With RPBE//rev-vdW-DF2, we obtain for the elementary step CF2CO* + * → CFCO* + F* on Ru(0001) (remark: not checked against measurements) a reaction energy (each species adsorbed separately) of -0.68 eV.